First-principles data

- bare α-Al2O3(1-102), surface O atom (bonded to 4 Al; 0.9 Å below the surface's top heavy atom; one of 10 alike): r²SCAN ΔSCF on r²SCAN+rVV10 geometries O 1s core ionization energy (vacuum-level reference, calibrated using one measured peak) 536.36 eV, XPS chemical shift of O 1s from the substrate component 0.35 eV, O 1s XPS shift due to initial-state effects, measured from the substrate's own peak 0.27 eV, relaxation contribution to the O 1s chemical shift with respect to the substrate peak 0.08 eV
- MgCl₂(10-14) surface, reaction Mg* + 2 Cl* + 2 C2H6(g) → Mg vacancy + Mg(C2H5)2(g) + 2 HCl(g) at a top Mg atom (originally bonded to 5 Cl), in-plane supercell area: 1.56 nm2: HSE06-D3(BJ)//r²SCAN+rVV10 (remark: r2SCAN+rVV10 missed its lab check on which materials etch) overall reaction energy per atom removed 8.35 eV
- amorphous ZrSiO4, reaction Si-O + H2O → Si-OH + H-O of one molecule with one Si-O bond, at one 1.64 Å bond picked as typical, with the attacked Si bonded to 4 O, and the leaving O to 1 Si and 2 Zr at angles of 113° and 132° to the bond: transition-state theory on r²SCAN+rVV10 (remark: not checked against measurements; a learned potential made the glass; other bonds change too; the search is unsure in glasses with a metal; the highest of 3 saddles; the H passes by way of another atom; includes the molecule's move from another atom, where it may react more easily; a higher saddle may lie on the way; no tunnelling or back reaction) log₁₀ of the elementary-step rate constant in s⁻¹ once the molecule has reached the bond, at 400 °C -2.2, log₁₀ of the elementary-step rate constant in s⁻¹ once the molecule has reached the bond, at 900 °C 4.2
- SiOCH model surface of methylated a-SiO₂ (2.8 Si-CH₃/nm², 1.4 OH/nm²), MoO2Cl2 adsorbed on a full inhibitor layer of bis(dimethylamino)dimethylsilane (bound by SiMe2(NMe2)2 + H* → SiC4H12N* + C2H7N; 0.7 per nm²), 1.45 nm² periodic slab model: transition-state theory on r²SCAN+rVV10 (remark: not checked against measurements; one patch of a glass that a learned potential made; the slab may have a lower form; with estimated vibrations) lg(k_des/s⁻¹), molecular desorption, T = 250 °C 13.0
- a-InGaZnO₄ obtained at a quenching rate of 270 K ps⁻¹, O atom (bonded to 1 In, 1 Ga and 1 Zn; 2.60 Å from the defect) at interstitial H (charge -1; as a hydroxyl; nearest metals Ga at 2.5 Å, Zn at 2.6 Å, Ga at 2.6 Å, In at 2.8 Å and Ga at 3.0 Å): LAK on r²SCAN geometries (remark: such values missed their lab check; a learned potential made the glass; metals trap two of the electrons, and in HSE06 such forms are almost never as stable as charge +1; includes a lasting rearrangement of the glass) ¹⁷O quadrupolar coupling constant C_Q 4.73 MHz
- gas-phase dissociative ionization e⁻ + CH2C≡CH → CH2C + CH⁺ + 2 e⁻, parent molecule: propargyl radical: CCSD(T)//ωB97X-D3(BJ) (remark: not checked against measurements) thermodynamic energy threshold E_thr at 0 K 17.22 eV
- Ir(cyclo[C(CH₂)CHCHCHCH])/Ir(111): rev-vdW-DF2 net adsorbate charge (Bader partitioning of the electron density) 0.15 e, work function change upon adsorption at one adsorbate per 1.03 nm² -1.39 eV, top harmonic vibrational frequency of the adsorbed species 3159 1/cm
- amorphous HfO₂ with 6.7 F/nm², reaction Hf* + 4 F* → Hf vacancy + HfF4(g) at a top Hf atom (originally bonded to 5 F and 1 O), in-plane supercell area: 1.19 nm2: r²SCAN+rVV10 (remark: not checked against measurements; one patch of a glass that a learned potential made; the surface is metastable, as it has a lower form) ΔE_des of the etch product 4.32 eV
- fluorinated wurtzite ZnO(10-10), with 11.9 F per nm², surface O atom (bonded to 2 Zn, and to Mo of the adsorbate; 1.7 Å below the adsorbate-free surface's top heavy atom) beside reacted MoO2Cl2 (split into ClMoO2 (on F, O and Zn) and Cl (on Zn)), coverage 0.75 per nm²: r²SCAN on r²SCAN+rVV10 geometries (remark: the surface is metastable, as it has a lower form; other products may be lower) Bader effective charge of oxygen in the ground state -1.16 e, Bader charge of O with the core hole (hole charge included) -0.75 e
- Mg-doped wurtzite ZnO with Mg on 16.7% of cation sites, (0001) film, biaxial strain ε = +2%, one Zn₄₀Mg₈O₄₈ quasirandom cell, lowest-lying unconstrained +P to −P path found, 48 f.u.: HSE06 on r²SCAN+rVV10 geometries (remark: not checked against measurements) ferroelectric switching barrier 49.2 meV per formula unit
- MgO (100) surface, no adsorbates, reaction Mg* + CH3SH(g) → Mg(SCH3)* + H* (on O) at a top Mg atom (originally bonded to 5 O), in-plane supercell area: 1.41 nm2: RPBE//r²SCAN+rVV10 (remark: not checked against measurements) reaction energy of the ligand's uptake 0.17 eV
- Σ17 (223)[1-10] symmetric tilt grain boundary in bcc Ta: PBEsol + Landauer transport (remark: the same calculation in r2SCAN missed its lab check; may depend on the cell's size) area-specific resistance 0.572 fΩ m², mean electron reflectance 50.3 %, specific Landauer conductance (per unit area) 0.8793 ×10¹⁵ S/m²